First-principles data

* single-layer TiS3 on a Ti(10-10) electrode: r2SCAN+rVV10 (remark: the sheet didn't stay whole) ideal work of separation (unrelaxed) 8.521 J m-2, monolayer–substrate separation 1.152 Å, work function Φ of the contact 4.027 eV, vacuum level shift on adding the 2D layer 0.764 eV
* Pnma BaCO3(100) on Fm-3m ThO2(111): r2SCAN+rVV10 work of separation 0.65 J m-2, shortest interatomic distance across the interface 2.41 Å, interfacial dipole -0.46 eV